Computed values

Crystal; Symmetry; System; Method; Remark; Result
bare monoclinic ZrO2(-111); -; ordered monolayer of the amine C12H27N (R-NH2 → RNH2*, R = dodecyl), 4.51 molecules per nm², 2 per cell; r2SCAN+rVV10 on rev-vdW-DF2 geometries; not checked against measurements; energy of reaction per attached molecule starting from the unfunctionalised substrate and the gas (negative if downhill) -1.99 eV
amorphous In-Zn mixed oxide with a molar In-to-Zn ratio of 5:1; -; "O atom (bonded to 3 In and 1 Zn; 3.12 Å from the defect) at an O vacancy (charge 0; the missing O was bonded to 3 In; nearest metals In at 1.9 Å, In at 2.5 Å, In at 2.5 Å, In at 3.1 Å and In at 3.3 Å)"; LAK on r2SCAN geometries; "such values missed their lab check; a learned potential made the glass; it may ionize in a larger cell"; nuclear quadrupole coupling constant C_Q of ¹⁷O 1.16 MHz
Mo at the coincidence interface of Rh(111) with β-Si3N4(0001); -; substituting on the most compressed Rh site, one solute atom per 1.56 nm², matched at 25:3 surface cells, rotated by 30°, Si3N4 strained by 2% and 2%; r2SCAN meta-GGA; "not checked against measurements; an idealized interface, with no sites tried inside the Si3N4"; energy change on moving the solute from a substitutional site in bulk Rh to the segregation site -0.05 eV
low-density amorphous InGaZnO4 (4.75 g/cm³); -; "13 O atoms (those within 4 Å of the defect) at an O vacancy holding one H (charge +1; as H on metal; the missing O was bonded to 2 In, 1 Ga and 1 Zn; nearest metals Ga at 2.0 Å, In at 2.0 Å, In at 2.5 Å, Zn at 2.8 Å and Zn at 3.5 Å)"; r2SCAN meta-GGA; "not checked against measurements; a learned potential made the glass; without the cell's charged background, about 0.2 eV higher per unit of positive charge"; mean initial-state O 1s core-level shift (CLS) in binding energy vs. the same atoms without the defect 0.20 eV
electron-attachment-induced cleavage of vapor-phase MoOCl3 into neutral MoOCl2 and the atomic chlorine anion; -; -; CCSD(T)//ωB97X-D3(BJ); "not checked against measurements; some of this molecule's thresholds have a large triples correction"; thermodynamic energy threshold E_thr at 0 K -0.24 eV
calcium-doped Hf0.5Zr0.5O2 in the polar Pca2_1 phase, Ca on 3.12% of cation sites with compensating V_O on 1.56% of O sites; -; σ = 0, Zr16Hf15CaO63 SQS (one configuration), homogeneous P reversal through Pbcm, O anions traversing the metal planes; r2SCAN+rVV10; -; "mean anion displacement relative to the cations 0.701 Å; path-averaged effective charge of an anion -2.01 e"
Mo_Si at the (110) twin boundary of MnP-type NiSi; -; substitutional at the most compressed Si site, one solute per 0.68 nm²; r2SCAN meta-GGA; not checked against measurements; impurity segregation energy with respect to a substitutional lattice site in bulk NiSi (negative if bound) -1.30 eV
polar orthorhombic (Pca21) HfO2 with Al on 3.12% of the cation sites and Ta on 3.12% of the cation sites; -; unstressed, a single quasi-random Hf30AlTaO64 supercell, uniform P reversal in which polar and spacer layers trade places; DFT (PBEsol); "the same calculation in r2SCAN+rVV10 missed its lab check; real films switch at far lower fields"; "E_c (intrinsic, max. path slope, forward) 12.6 MV/cm; E_c,int from the path's maximum slope, backward direction 12.5 MV/cm"
(101) surface of α-cristobalite SiO2 with 4.9 OCH3 groups per nm²; -; "band of the Si-O stretch of O bonded to C and Si (mixed with the motion of the slab's own bonds; O-C stretch of CH3 bonded to O; 8 modes per cell), cell covering 1.6 square nanometres"; DFT (PBEsol); "such values missed their lab check in r2SCAN+rVV10; less sure, as it couples to atoms that were held"; intensity-weighted harmonic frequency ΣI_iω_i/ΣI_i 819 cm-1
Ag_4 on clean Ta-terminated θ-TaN(0001); -; adsorbed without reacting with the surface; DFT (PBEsol); the same calculation in r2SCAN+rVV10 missed its lab check; energy of the heaped or upright form less the flat-lying form 1.17 eV
bond scission of adsorbed CH3CHC that gives CH2CHC* and H* on iridium (111); -; -; harmonic transition-state theory on optB88-vdW//rev-vdW-DF2; the same calculation in rev-vdW-DF2 missed its lab check on barriers; "200 °C forward rate constant, log10(k/s⁻¹) 4.4; 300 °C forward rate constant, log10(k/s⁻¹) 5.9; 400 °C forward rate constant, log10(k/s⁻¹) 6.9; log10(k_rev/s⁻¹) at 300 °C, per site at unit coverages 6.4"
gas-phase reaction Sn(iPr-amd)2 → Sn(iPr-amd) + iPr-amd; -; iPr-amd: N,N'-diisopropylacetamidinato; a collision-limit estimate on ωB97M-V//PBE0-D3(BJ); not checked against measurements; "upper-bound log10 k(p→∞) at 200 °C, with k in s⁻¹ -11.4; upper-bound log10 k(p→∞) at 300 °C, with k in s⁻¹ -5.5; upper-bound log10 k(p→∞) at 400 °C, with k in s⁻¹ -1.3"
Sn-doped Si (Fd-3m, 3.12 at.% substitutional Sn, 1.5×10²¹ cm⁻³); -; neutral dopants in a periodic supercell, undoped r2SCAN lattice parameters, without SOC; LAK on r2SCAN geometries; not checked against measurements; "folding-corrected conduction band slope dE/dk relative to the undoped band's, at the energy one electron per dopant would fill up to 1.01; unfolded CB spectral weight at E_F assuming 1 e⁻ per dopant 98 %; projection of the conduction band onto Sn atoms at the Fermi energy for one electron per dopant atom 4.5 %; replaced-atom character of the undoped conduction band at the energy corresponding to a filling of one electron per dopant 3.1 %"
CH3NH adsorbed on Si/Ti-terminated Ti5Si3(0001); -; -; rev-vdW-DF2; the program warned about an electronic state; "net Bader charge of the adsorbate -0.67 e; work function shift on adsorption at 1 adsorbate per 1.44 nm² -0.42 eV; wavenumber of the stiffest harmonic adsorbate mode 3072 cm-1"
half-reaction [VF2(H2O)4]⁺(aq) + e⁻ → [VF2(H2O)4](aq); -; -; r2SCAN-D4/SMD//B3LYP-D4 with no outer waters and a literature proton hydration energy; "the same calculation in ωB97M-V/SMD missed its lab check; the method's mean absolute error on like measurements is 0.26 V"; E⁰ vs. standard hydrogen electrode -1.13 V
cubic GaAs; -; nearest-neighbor H_i–H_i pair, charge 0, Cs but nearly D2d symmetry, local vibrational mode: the 2nd highest of 4, mainly a rattling of the whole H2 molecule; PBEsol at r2SCAN's lattice; -; harmonic vibrational frequency (64-site supercell, single k-point) 689 cm-1
the gas-phase dissociative electron attachment e⁻ + Mo(SiMe3)F5 → MoF5 + SiMe3⁻; -; -; PBE0-D3(BJ)//ωB97X-D3(BJ); "not checked against measurements; the neutral has a lower form"; thermodynamic energy threshold E_thr at 0 K 0.69 eV
orthorhombic ZrPbO3; -; Sn_Pb, 4-fold oxygen-coordinated 4g site, mean bond distance 2.50 Å; G0W0@r2SCAN + r2SCAN relaxation energies; "the host's gap is unsure; the carriers probably lie mostly on the host's atoms; not converged with the cell's size; not checked against measurements"; (2+/0) CTL above the VBM 1.43 eV
near-interface interstitial H atom in the Al2O3-on-GaN(0001) stack; -; N-face (000-1) GaN against a-Al2O3, interface 2, 2.0 Å into the amorphous side, neighbours 1 O (charge +1) or 2 Al (charge -1); HSE06 hybrid DFT; "one site in one model; one charge is only metastable; this method missed its lab check; includes rebonding"; configuration-coordinate difference ΔQ between the +1 and 0 charge states 7.3 amu^½ Å
bare Mo(110) as against amorphous SiO2 with 4.1 × 10¹⁴ OH/cm²; -; "initial uptake of bis(diethylamino)silane after the inhibitor aniline (100 Pa; a full layer wherever it stays), precursor partial pressure 10 Pa"; transition-state theory on r2SCAN+rVV10 (no better than guessing on published processes); "this method missed its lab check on sticking probabilities; first steps on ideal surfaces, not a film's selectivity; one patch of a glass that a learned potential made; the reference surface relaxed to a lower form; the slab has a lower form; this approach missed its lab check on selectivity; uptake on Mo(110) may be too high"; "log10 of the ratio of the uptake rate on Mo(110) to that on SiO2 at 150 °C -18.6; log10 of the ratio of the uptake rate on Mo(110) to that on SiO2 at 250 °C -15.2; log10 of the ratio of the uptake rate on Mo(110) to that on SiO2 at 350 °C -12.6"
bare a-Al2O3; -; "surface Al atom (bonded to 3 O, and to Cl of the adsorbate; 0.2 Å below the adsorbate-free surface's top heavy atom) beside reacted HfCl4 (split into Cl3Hf (on Al and O) and Cl (on Al)), 0.90 nm⁻² coverage"; r2SCAN on r2SCAN+rVV10 geometries; "one small patch, and a learned potential made the glass; other products may be lower"; "Q_Bader of Al (ground state) 2.46 e; final-state partial charge on Al from Bader analysis, including the charge of the core hole 2.86 e"
Al3Ru2; I4/mmm, tetragonal; Cl_i, p(HCl) = p(H2) = 1 bar, assuming no compound formation; r2SCAN meta-GGA; not checked against measurements; "log₁₀ c_eq (dissolved Cl atoms per host atom, T = 100 °C) -76.2; log₁₀ c_eq (dissolved Cl atoms per host atom, T = 400 °C) -44.9; log₁₀ c_eq (dissolved Cl atoms per host atom, T = 800 °C) -30.2"
TiI* + * → Ti* + I* on Al-terminated Al3Ti(110), with * a surface site; -; -; harmonic transition-state theory on optB88-vdW//rev-vdW-DF2; the same calculation in rev-vdW-DF2 missed its lab check on barriers; "200 °C forward rate constant, log10(k/s⁻¹) 3.5; 300 °C forward rate constant, log10(k/s⁻¹) 5.1; 400 °C forward rate constant, log10(k/s⁻¹) 6.1; log10(k_rev/s⁻¹) at 300 °C, per site at unit coverages 11.6"
H-covered 4H-SiC(000-1) with bilayer steps; -; "reaction NH3(g) + H* → NH2* + H2(g) (exchange with a surface group; the two bonds swap partners) at a surface Si atom at a step's edge, 2.62 nm² cell"; ωB97M-V//r2SCAN+rVV10 with a CCSD(T) cluster correction; not checked against measurements; "E_ads before reaction (negative = bound) -0.24 eV; energy of the separated products relative to the separated reactants -0.37 eV; product-complex energy relative to the separated reactants (products adsorbed, not yet desorbed) -0.44 eV; ΔE_des of the gaseous product 0.07 eV"
the reaction C2H5* → CH3* + CH2* on Al/Ni-terminated NiAl(110); -; -; harmonic transition-state theory on rev-vdW-DF2; this method missed its lab check on barriers; "200 °C forward rate constant, log10(k/s⁻¹) -1.8; 300 °C forward rate constant, log10(k/s⁻¹) 0.6; 400 °C forward rate constant, log10(k/s⁻¹) 2.4; log10(k_rev/s⁻¹) at 300 °C, per site at unit coverages 6.5"
NbN; P-6m2, hexagonal; Mo_i; RPBE on r2SCAN geometries; not checked against measurements; solution energy of Mo relative to bulk Mo 11.05 eV
substrate-free Hf0.5Zr0.5O2 film 6 cation layers thick, cut parallel to the (101) plane of the tetragonal P42/nmc crystal; -; indexed on a 3.6 × 3.6 × 5.2 Å cell, Hf and Zr in alternate planes, bare, doped with 2 La for Hf and 1 O vacancy per 45 Å² cell, dopants in the second cation layer; r2SCAN+rVV10; "this method missed its lab check; the doped film is only metastable; includes the doped film's leaving its phase with the dopants in the middle"; E_seg vs. slab center (negative favors segregation) -0.036 eV per La
an isolated pair of neutral Kr and Tc atoms; -; lowest electronic state found, relative to the separate atoms; scalar-relativistic MP2; not checked against measurements; "two-body interaction energy at 1 Å separation 192.0 eV; two-body interaction energy at 1.1 Å separation 123.6 eV; two-body interaction energy at 1.2 Å separation 80.59 eV; two-body interaction energy at 1.3 Å separation 53.30 eV; two-body interaction energy at 1.4 Å separation 35.57 eV; two-body interaction energy at 1.5 Å separation 23.75 eV"
Sb-doped SnO2 (P42/mnm, 3.12% of Sn sites substituted, 8.6×10²⁰ cm⁻³); -; periodic array of neutral dopants, at the undoped r2SCAN lattice, site symmetry mmm; r2SCAN meta-GGA; not checked against measurements; "mean Sb nearest-neighbour bond length 2.005 Å; min. NN distance of Sb 2.002 Å; longest Sb nearest-neighbor bond length 2.007 Å; magnitude of the Sb off-centring from the lattice site 0.00 Å; mean radius R_1 of the replaced atom's first coordination shell in the dopant-free host 2.064 Å"
bond scission of adsorbed ZnF2 that gives ZnF* and F* on rhodium (111); -; -; RPBE//rev-vdW-DF2; -; "barrier height from the adsorbed reactant to the transition state 0.18 eV; apparent activation energy relative to the gas-phase reactant -0.49 eV"
gaseous ZnF(acac); -; name: (acetylacetonato)fluorozinc; ωB97M-V//ωB97X-D3(BJ); -; "energy change of the cation on relaxation from the neutral geometry -0.40 eV; energy change of the anion on relaxation from the neutral geometry -0.26 eV"
N-terminated rock-salt TiN(111)/fcc Ir(111) interface; -; sequence from the lowest layer up, 13:16 near-coincidence of surface cells, strains within 0.4%, 14° rotation between one crystal's close-packed rows and the next's; RPBE; "the same calculation in r2SCAN missed its lab check; an idealized interface"; work of adhesion (W_adh) between the lower TiN slab and the upper iridium slab 1.17 J/m²